r2SCAN+rVV10 gives trigonal RuMgRbCl$_6$ (P312, No. 149) an effective hole mass parallel to the ab plane of 26 m₀.
r2SCAN+rVV10 predicts that triclinic C$_{15}$H$_{12}$N$_4$O$_2$ (P$\bar{1}$, No. 2) has a hole effective mass at 7° from [10$\bar{1}$] of 6.1 m₀ and a hole effective mass at 14° from [101] of 23 m₀.